At the DFT (LDA) level, NbNF (space group Cmmm, no. 65) shows a computed Eg of 0.00 eV.
At the DFT (PBE) level, a sheet of NbSSe (uniaxially strained in-plane by +1.5%, normal to a shortest lattice vector) (remark: doubtful) shows a workfunction of 5.74 eV.
According to DFT (PBEsol), LiTaO3 (space group R-3c, no. 167) (-1.5% axial strain in the [1-100] direction) (remark: without LO-TO splitting) has a highest-frequency Γ mode without LO–TO splitting of 908 cm⁻¹.
According to DFT (PBE), BaCaCd2O4 (space group P4/mmm, no. 123) has an E_f of -1.68 eV/atom.
According to DFT (PBE), InAlSe3 (space group P63/mmc, no. 194) (remark: doubtful) has a density of states within about 0.2 eV of the Fermi energy of 0.019 states/eV per atom.
According to PET-OMat-S (machine-learned potential), Pb6C5Ge (space group Cm, no. 8) has a mean atomic volume of 21.2 A^3/atom.
According to MACE-MPA-0 (machine-learned potential), HfO2 (space group P42/nmc, no. 137) (-3% (110) biaxial strain) has a strain energy Es of 28.43 meV atom⁻¹ and a half-trace of the in-plane stress tensor (compression negative) of -14.68 GPa.
At the r2SCAN+rVV10 level, TaWN2 (space group P3m1, no. 156) (-1.6% (0001) biaxial strain) shows a density of states within about 0.2 eV of the Fermi energy of 0.588 states/eV per atom.